Task: estimate the GGA-PBEsol result for Rh4PdGa5 [P4/mmm].
Answer: elastic constant C33 238.6 GPa, elastic constant C44 65.64 GPa, VRH Poisson's ratio 0.366, polycrystalline P-wave velocity 5.146 km/s, vt (polycrystal) 2.367 km/s and ΘD (elastic) 331.6 K

Q: What does r2SCAN-L give for CaNi4Al8 [C2/m]?
A: The DOS near EF (about ±0.4 eV) is 0.339 states/eV per atom.

Q: What does r2SCAN+D3(BJ)+SOC give for a neutral Re-on-Al antisite (Re_Al) (site 5 of 6) in Re4Al11 [P-1] (30-site supercell, μ_Re at the Re-rich limit) (remark: doubtful: it includes the strain energy of another functional's geometry)?
A: The ΔEf is 1.40 eV.

Q: What does r²SCAN give for a (110)-oriented surface of NbRu2RhAl2 [P4mm] (6.5-Å-thick slab)?
A: The γ_surf is 2.24 J/m^2.

Task: estimate the HSE06 result for ordered Sn0.25Si0.25Ge0.5Se2 [C2].
Answer: average volume per atom 29.4 Å³/atom

Q: What does optB88-vdW give for a neutral missing Se atom (V_Se) (site 2 of 3) in a sheet of ordered W0.5Mo0.5S0.5Se1.5 (supercell of 36 atoms) (remark: doubtful)?
A: The CBM depth below vacuum is 4.67 eV.

Q: What does GGA-PBEsol give for CuBSSe [I2_12_12_1]?
A: The static dielectric constant κ is 10.4.

Task: estimate the HSE06 result for a Co-on-Ni substitution (Co_Ni) in NiCuSn6 [R-3] (site fraction 1/4).
Answer: DOS near EF (about ±0.4 eV) 0.378 states/eV per atom

Q: What does HSE06 give for a Fe-on-In substitution (Fe_In) in Sc2InSe [P6_3/mmc] (site fraction 1/8)?
A: The DOS near EF (about ±0.4 eV) is 0.433 states/eV per atom, the electron spin polarization in an energy window around EF is 3.87 %, the total magnetization of the cell is 0.365 μ_B and the largest local spin magnetic moment μ_spin is 3.042 μ_B.

Task: estimate the PET-MAD-S 1.6 (machine-learned potential) result for a Ra-on-K substitution (Ra_K) in K2AgCuTe2 [P-6m2] (site fraction 1/8).
Answer: substitution energy -0.61 eV

Q: What does GGA-PBEsol give for a neutral missing Zn atom (V_Zn) in BeZnS2 [I-42d] (32-atom simulation cell, with respect to the elemental phases) (remark: doubtful)?
A: The ΔEf is 4.06 eV.

Task: estimate the r2SCAN+SOC result for Au3Zn [P-6m2].
Answer: DOS near EF (about ±0.2 eV) 0.302 states/eV per atom and Fermi-surface average of vF 9.597 10⁵ m/s

Q: What does HSE06 give for a neutral Pd-on-Sc antisite (Pd_Sc) in Sc2Pd8Te [P4/mmm] (supercell of 33 atoms)?
A: The DOS near EF (about ±0.4 eV) is 0.315 states/eV per atom.

Q: What does r²SCAN give for the (11-20) surface of MgCd4S3Se2 [R3m] (6.3 Å film)?
A: The theoretical Eg (direct) is 2.239 eV.

Q: What does r²SCAN give for a (11-20)-oriented surface of Ti2SnN [P6_3/mmc] (7.8-Å-thick slab)?
A: The average nearest-neighbor distance is 2.233 Å, the slab thickness d between the centres of the outermost atoms is 6.709 Å and the shortest interatomic distance d_min is 1.970 Å.

Task: estimate the GGA-PBEsol result for an As-on-P substitution (As_P) (next to 3 Ti and 3 V) in TiV3C2P2 [P3m1] (site fraction 1/8).
Answer: substitution energy 0.69 eV

Task: estimate the TM result for a (001)-oriented surface of wolframite-type magnesium molybdate [P2/c] (7.3-Å-thick slab).
Answer: CBM depth below vacuum 4.45 eV

Q: What does LC-ωPBE give for a neutral S self-interstitial (S_i) in ordered PbS0.125Se0.875 [Pmmm] (supercell of 32 atoms)?
A: The theoretical largest spacing between adjacent energy levels near the Fermi level is 5.316 eV and the theoretical E_LUMO − E_HOMO is 5.316 eV.

Task: estimate the r²SCAN result for CaRhFeAsP [C2] (remark: doubtful: it relaxed to a cell whose proportions differ from the given one's by over 8%).
Answer: DOS near EF (about ±0.4 eV) 0.435 states/eV per atom and mixing energy relative to CaRhFeP2 and CaRhFeAs2 in the I-4m2 structure -4.463 meV per atom

Q: What does r2SCAN+rVV10 give for a neutral Mg-on-Sn antisite (Mg_Sn) in Mg3Ir2RhSn3 [P-62m] (supercell of 27 atoms)?
A: The DOS near EF (about ±0.4 eV) is 0.416 states/eV per atom.

Task: estimate the PET-OMat-S (machine-learned potential) result for Fe2Ni7 [P-31m].
Answer: bulk elastic modulus 83 GPa

Task: estimate the r2SCAN+SOC result for a neutral Sr vacancy in SrMgPt2Si2 [P-3m1] (54-atom cell, from the pure elements) (remark: doubtful: it includes the strain energy of another functional's geometry).
Answer: ΔEf 3.98 eV

Q: What does r²SCAN give for BaRhGe3 [I4mm]?
A: The theoretical bandgap is 0.00 eV.

Q: What does TM give for a 2D form of Ni2SnTe2 [P6_3/mmc] (layer count 3)?
A: The vacuum work function is 4.89 eV.